DFT results

La2ReO5 (I4/m), -0.5% uniaxial strain along [110] by GGA-PBEsol => energy relative to the unstrained cell 0.207 meV/atom, uniaxial stress, positive in tension -0.742 GPa
Ba2ZrSnO6 (P4/mmm), -0.5% biaxial strain in the (001) plane by rigid-ion Morse (force field) => energy relative to the unstrained cell 0.822 meV/atom, mean in-plane stress, positive in tension -1.855 GPa
In8Te3Se3S2 (Pm), +2% biaxial strain in the (001) plane, other dimensions held by PBE+D3(BJ) => energy relative to the unstrained cell 5.568 meV/atom, mean in-plane stress, positive in tension 1.383 GPa
Pt3SSe3Te2 (P3m1), +1% biaxial strain in the (0001) plane by PBE+D3(BJ) => energy relative to the unstrained cell 2.169 meV/atom, mean in-plane stress, positive in tension 1.688 GPa
rutile tin dioxide, -0.8% biaxial strain in the (001) plane by GGA-PBEsol => energy relative to the unstrained cell 1.631 meV/atom, mean in-plane stress, positive in tension -2.365 GPa
WTa3O8 (Cmmm), +3% biaxial strain in the (001) plane, other dimensions held by PET-OMat-S (machine-learned potential) => energy relative to the unstrained cell 34.22 meV/atom, mean in-plane stress, positive in tension 13.87 GPa
GeSi2O6 (C2), -2.4% uniaxial strain along [001] by rigid-ion Morse (force field) => energy relative to the unstrained cell 1.944 meV/atom, uniaxial stress, positive in tension -1.872 GPa
GaAlNAs (P3m1), +1.5% uniaxial strain along [0001], other dimensions held by PET-OMat-S (machine-learned potential) => energy relative to the unstrained cell 1.997 meV/atom, uniaxial stress, positive in tension 2.565 GPa